formula & space group & method & calculated band-gap energy [eV] \\
\hline
tetragonal RaAg$_{2}$Hg$_{2}$S$_{4}$ & I4/mcm & r²SCAN+rVV10 & 1.79 \\